Calculated properties

Bi4HfSb2Sr in P-4m2 by PET-OMat-S (machine-learned potential) (remark: doubtful: the cell and its end members may not have kept one structure) → mixing energy relative to SrHfBi6 and SrHfSb6 in the P4/mmm structure -8.012 meV per atom
BiHfSb5Sr in P4/mmm by PBEsol (remark: doubtful: the cell and its end members may not have kept one structure) → mixing energy relative to SrHfBi6 and SrHfSb6 in the P4/mmm structure -0.214 meV per atom